{"compound": "the gas-phase dissociative ionization e⁻ + InMe(OtBu) → In(OtBu)⁺ + CH3 + 2 e⁻", "method": "B2GP-PLYP-D3(BJ)//ωB97X-D3(BJ)", "remark": "not checked against measurements", "thermochemical threshold at 0 K [eV]": 8.78}
{"compound": "complexation of aqueous [Ge(C2H3O2)(OH)3(H2O)] by C2H4O2 to form [Ge(C2H3O2)(C2H4O2)(OH)3] with loss of H2O", "system": "ligand, in any protonation state: acetate", "method": "PBE0-D3(BJ)/SMD//B3LYP-D4 with 12 explicit outer waters", "remark": "not checked against measurements, and ωB97M-V/SMD's mean absolute error on binding constants is 1.8 log units", "log K at 25 °C": -2.8}
{"compound": "RbTaO3", "space_group": "Amm2", "method": "DFT-PBEsol", "remark": "this method missed its lab check; its symmetry isn't settled; one mode may be slightly unstable", "calculated energy gap [eV]": 2.2}
{"compound": "amorphous HfO2 with 6.7 OH/nm²", "system": "reaction C5H13O2Si* + H2 → C5H14O2Si + H* at a full inhibitor layer of trimethoxy(propyl)silane (bound by Si(nPr)(OMe)3 + H* → SiC5H13O2* + CH4O; 2.5 per nm²), 1.19 nm² cell, gas at 10 Pa", "method": "transition-state theory on r2SCAN+rVV10", "remark": "this method missed its lab check on layers' densities and losses; a higher saddle may lie on the way; one patch of a glass that a learned potential made; the reference surface relaxed to a lower form", "Arrhenius activation energy at 250 °C, relative to the adsorbed state [eV]": 1.91, "log10 of the attempt frequency for reaction from the adsorbed state in s⁻¹ at 250 °C": 8.3, "log10 of the rate constant from the adsorbed state in s⁻¹ at 250 °C": -10.1, "log10 of the reverse rate constant in s⁻¹ at 250 °C": 10.4, "log10 of the reaction probability at 250 °C": -22.1}
{"compound": "bare Cu(111) slab", "system": "reaction Ru(EtCp)2 → Ru(EtCp)* + EtCp* (Ru(EtCp)2 = bis(ethylcyclopentadienyl)ruthenium) at a full inhibitor layer of butanethiol (bound by BuSH → C4H9S* + ½ H2; 6.1 per nm²), 1.48 nm² cell, gas at 10 Pa", "method": "transition-state theory on r2SCAN+rVV10", "remark": "not checked against measurements; a surface atom is drawn up, over an unknown barrier; from a constrained structure, not a true saddle; its electronic state is in doubt; the final products' energy is unknown; with estimated vibrations", "log10 of net reaction events per site per second at 150 °C, disregarding competing reactions": -53.7, "log10 of net reaction events per site per second at 250 °C, disregarding competing reactions": -43.5, "log10 of net reaction events per site per second at 350 °C, disregarding competing reactions": -36.6}
{"compound": "reaction MoF5(g) → MoF4(g) + F(g)", "method": "r2SCAN-D4//ωB97X-D3(BJ)", "remark": "not checked against measurements", "ΔE_diss(0 K) [eV]": 4.35}
{"compound": "La on Hf's site in a stack of monoclinic HfO2(010) between Pt(111) electrodes", "system": "10.5 Å from the electrode's outer plane at interface 2, in the monoclinic HfO2, at a site bonded to 7 O, 9.4×10¹³ per cm²", "method": "hybrid DFT (HSE06)", "remark": "one site in one model; run without spin; a hybrid's energy for a metal is a doubtful reference; not checked against measurements", "defect formation energy at the Fermi energy of the electrode relative to double-hcp lanthanum and hcp hafnium [eV]": 2.19}
{"compound": "unmodified tungsten (110)", "system": "ordered monolayer of the phosphonic acid C8H19O3P (R-PO(OH)2 → RPO3* + H2, R = octyl), 3.54 molecules per nm², 1 per cell", "method": "rev-vdW-DF2", "remark": "this kind of calculation missed its lab check", "film thickness from the topmost atom of the uncoated substrate to the topmost atom of the monolayer, ignoring hydrogen [Å]": 9.7}
{"compound": "Li2CuSn2", "space_group": "I4_1/amd", "system": "r2SCAN structure", "method": "hybrid DFT (HSE06)", "average Fermi velocity [×10⁵ m/s]": 9.80}
{"compound": "amorphous mixed oxide of indium, gallium and zinc in the atomic proportions 2:3:1", "system": "O atom (bonded to 1 In, 1 Ga and 1 Zn; 3.93 Å from the defect) at an O vacancy holding two H (charge +2; as one H on metal and a hydroxyl; the missing O was bonded to 1 In and 2 Ga; nearest metals Ga at 2.0 Å, In at 2.0 Å, Ga at 2.5 Å, Zn at 3.5 Å and Ga at 3.5 Å)", "method": "DFT (r2SCAN)", "remark": "not checked against measurements; a learned potential made the glass; without the cell's charged background, about 0.2 eV higher per unit of positive charge; with the core hole its sign may differ", "initial-state O 1s core-level binding energy shift relative to the O average in the defect-free film [eV]": -0.05, "ΔE_B(O 1s, initial state) with respect to the same site in the defect-free cell [eV]": 0.22}
{"compound": "B at the Σ9 symmetric tilt boundary with GB plane (114) and tilt axis [1-10] in bcc Mo", "system": "one solute atom per 0.84 nm²", "method": "DFT (r2SCAN)", "remark": "only its sign was checked against measurements", "Rice-Wang change in work of separation per solute atom, solute left in its as-cleaved position (negative if embrittling) [eV]": 0.48, "ΔW_sep per unit area, no solute redistribution after cleavage [J/m^2]": 0.09}
{"compound": "alpha-Ga2O3", "space_group": "R-3c", "system": "N interstitial", "method": "DD-RSH-CAM", "N–O nearest-neighbour bond length for charge +5 [Å]": 1.23, "N–O nearest-neighbour bond length for charge +3 [Å]": 1.38, "N–O nearest-neighbour bond length for charge +2 [Å]": 1.30, "N–O nearest-neighbour bond length for charge 0 [Å]": 1.30, "N–O nearest-neighbour bond length for charge -1 [Å]": 1.40, "N–Ga nearest-neighbour bond length for charge -3 [Å]": 1.90}